ABW-type LiZnPO4·H2O: theory against experiment

### Density
| source | value | notes |
|---|---|---|
| r²SCAN | 2.88 g/cm³ | calculated |
| r²SCAN+rVV10 | 2.97 g/cm³ | calculated |
| expt. | 2.86 g/cm³ | zeolite ABW type, powder, 298 K, calculated from X-ray cell, X-ray Rietveld refinement |